With PET-OMAD-S+D3(BJ) (machine-learned potential), we obtain for InAlGaP3 (Cm) a B0 of 80 GPa.
Calculations on PtCo2Fe3 (P2/m) (+0.75% equibiaxial strain in (001)) with DFT-PBE yield a net magnetic moment μ of 2.0 μB per atom.